At the r²SCAN level, the (100) surface of Y2O2Te in I4/mmm (3.9 Å film) (remark: doubtful: it includes the strain energy of another functional's geometry) shows a surface energy of 1.0 J/m2.

According to RPBE+U, neutral H_i in rock-salt vanadium carbide in #225 (simulation box of 32 atoms) has a density of states N(E) averaged over approximately E_F ± 0.4 eV of 0.496 states/eV per atom.

At the PBE0@PBE level, CdHgCa2S4 in #156 shows a theoretical max. energy gap near E_F of 2.414 eV and a theoretical highest occupied to lowest unoccupied eigenvalue gap of 2.414 eV.

At the vdW-DF-cx level, L12 Ni3Fe (remark: doubtful) shows a ⟨v_F⟩ of 3.245 10⁵ m/s.

According to r2SCAN+SOC, body-centered cubic radium (110) (17.9 Å thick film) has a workfunction of 2.3 eV.

At the SevenNet-0 (machine-learned potential) level, SiGe3 in #63 shows a V/N of 23 Å^3/atom.

According to GGA-PBEsol, Cr2In (101) in #139 (8.6 Å thick film) has a density of states N(E) averaged over approximately E_F ± 0.2 eV of 0.757 states/eV per atom.

According to GGA-PBE, Mo_Zr in Hf3ZrN4 in #221 (1 in every 4 substituted) has a substitution energy of 3.0 eV.

At the HSEsol level, a sheet of lead(II) chloride shows a theoretical band gap of 3.9 eV.

At the PBE0@PBE level, hexagonal lanthanum oxysulfide (10-11) in #164 (9.3 Å thick film) shows a theoretical band gap of 5.0 eV.

According to PBE+D3(BJ), HfZrV2S8 in C2/m has a net magnetic moment μ of 0.2 μB/atom.

At the GGA-PBEsol level, GeSiO4 (100) in #31 (4.2 Å thick film) shows an ionisation energy of 7.3 eV.